{"formula": "V_Si near the interface of SiO2 on a strain-relaxed Si0.5Ge0.5(001) substrate", "case": "3.3 Å into the Si0.5Ge0.5 from interface 2, at a site bonded to 2 Ge + 2 Si", "xc": "HSE06", "remark": "one site in one model; one charge is only metastable; a nearby site is lower; a lower state of another sort isn't counted; includes a wider rearrangement of the stack; this method missed its lab check; includes rebonding", "vertical transition level relative to the valence band maximum of Si0.5Ge0.5, q = +1 → 0 [eV]": 0.06, "Franck-Condon relaxation energy in charge state 0 after the vertical transition from +1 [eV]": 0.29, "ΔQ (+1/0) [amu^½ Å]": 22.2}
{"formula": "near-interface V_Ge for HfO2/SiO2 on Si0.5Ge0.5(001) with the in-plane lattice constant of Si", "case": "1.7 Å into the Si0.5Ge0.5 from interface 1, the upper (001) face of Si0.5Ge0.5 against SiO2, at a site bonded to 4 Si", "xc": "HSE06", "remark": "one site in one model; a nearby site is lower; a lower state of another sort isn't counted; includes a wider rearrangement of the stack; not converged with the cell's size; this method missed its lab check", "vertical transition level relative to the valence band maximum of Si0.5Ge0.5, q = -1 → -2 [eV]": 0.83, "Franck-Condon relaxation energy in charge state -2 after the vertical transition from -1 [eV]": 0.15, "vertical transition level relative to the valence band maximum of Si0.5Ge0.5, q = -2 → -1 [eV]": 0.47, "Franck-Condon relaxation energy in charge state -1 after the vertical transition from -2 [eV]": 0.20, "ΔQ (-1/-2) [amu^½ Å]": 2.6}